Computed values

r2SCAN+U predicts that Ga2Al2Sb2O9 (Pbam) has a shear modulus of 70 GPa and a Young's modulus of 175 GPa.
r2SCAN+rVV10 gives CsSbAsS<sub>4</sub> (#2) a shear modulus of 12 GPa and a Young's modulus of 30 GPa.